Ga<sub>3</sub>O<sub>6</sub>Y (space group R3), (0001) plane strained biaxially by -3%, remaining dimensions unchanged
functional: HSE06@PBE
calculated direct band gap: 5.018 eV